First-principles data

Within ωB97X-D3(BJ), gaseous NbCl4(NCO)⁻ (doublet, anion of: tetrachloro(isocyanato)niobium) is found to have a distance from the Nb centre to the nearest ligand Cl atom of 2.321 Å, a longest center-to-ligand Nb–Cl distance of 2.402 Å, an interatomic distance d(Nb-N) of 2.001 Å, a smallest chlorine–niobium–chlorine angle of 91 degrees, a widest Cl–Nb–Cl angle of 176 degrees and a smallest Cl–Nb–N bond angle of 88 degrees.